Computed values

At the GGA-PBEsol level, a neutral Ni vacancy in NiBi2O6 (Pnnm) (36-atom cell) shows a mean density of states in a window of roughly ±0.4 eV centred on EF of 0.262 states/eV per atom.

According to r²SCAN+SOC, an antimony-for-tin substitution (next to 1 Ge and 3 Sn) in ordered Sn0.5Ge0.25Si0.25 (No. 186) (1 in every 16 substituted) has a mean density of states in a window of roughly ±0.4 eV centred on EF of 0.236 states/eV per atom.

At the HSE06 level, Hf2Nb2CN3 (No. 123) shows a mean density of states in a window of roughly ±0.4 eV centred on EF of 0.353 states/eV per atom.

According to LDA, La4InTe3 (No. 139) has a mean density of states in a window of roughly ±0.4 eV centred on EF of 0.555 states/eV per atom.

At the GGA-PBEsol level, a neutral Mg-on-Cu antisite in MgScNiCu (F-43m) (32-atom cell) shows a mean density of states in a window of roughly ±0.4 eV centred on EF of 0.664 states/eV per atom.

According to LDA, a neutral Ge vacancy (site 1 of 3) in Ge5Te6 (C2/m) (33-atom cell) has a mean density of states in a window of roughly ±0.4 eV centred on EF of 0.580 states/eV per atom.

According to HSE06, a neutral Ti vacancy (next to 3 N) in Ti4BN2 (Cmcm) (42-atom cell) has a mean density of states in a window of roughly ±0.4 eV centred on EF of 0.349 states/eV per atom.

According to HSE06, a silver-for-palladium substitution (next to 2 Co and 10 Pd) in CoPd7 (No. 225) (1 in every 28 substituted) has a mean density of states in a window of roughly ±0.4 eV centred on EF of 0.489 states/eV per atom, a DOS spin polarization near EF of -63.18 %, a net spin magnetic moment per cell of 19.42 μB and a maximum site-projected spin moment of 2.607 μB.

At the GGA-PBEsol level, Y substituting for Sc (next to 5 Sb and 1 Te) in Sc4Sb3Te (Cmmm) (1 in 16) shows a mean density of states in a window of roughly ±0.4 eV centred on EF of 0.342 states/eV per atom.

According to GGA-PBEsol, I substituting for S in Cu3AsS4 (I-42m) (1 in 16) has a mean density of states in a window of roughly ±0.4 eV centred on EF of 0.354 states/eV per atom.

At the HSE06 level, a neutral Sr vacancy in SrZrPd2 (P4/mmm) (32-atom cell) shows a mean density of states in a window of roughly ±0.4 eV centred on EF of 0.497 states/eV per atom.

According to LDA, a copper-for-tantalum substitution (3-fold site) in epsilon-tantalum nitride (No. 189) (1 in every 18 substituted) has a mean density of states in a window of roughly ±0.4 eV centred on EF of 0.201 states/eV per atom.

According to GGA-PBEsol, CoCuAl2 (No. 225) has a mean density of states in a window of roughly ±0.4 eV centred on EF of 0.522 states/eV per atom.

According to r²SCAN+rVV10, a neutral silicon-site vacancy (site 2 of 3) in Zr2Pt3PdSi4 (No. 115) (supercell size: 40 atoms) has a mean density of states in a window of roughly ±0.4 eV centred on EF of 0.416 states/eV per atom.

At the r²SCAN level, a bromine-for-tellurium substitution in rock-salt neptunium monotelluride (1 in every 16 substituted) shows a mean density of states in a window of roughly ±0.4 eV centred on EF of 1.405 states/eV per atom, a DOS spin polarization near EF of 72.05 %, a net spin magnetic moment per cell of 71.74 μB and a maximum site-projected spin moment of 4.224 μB.

At the r²SCAN level, a scandium-for-yttrium substitution (next to 3 Bi, 2 Ga and 10 Y) in Y10Ga3Bi3 (No. 189) (1 in every 20 substituted) shows a mean density of states in a window of roughly ±0.4 eV centred on EF of 0.632 states/eV per atom.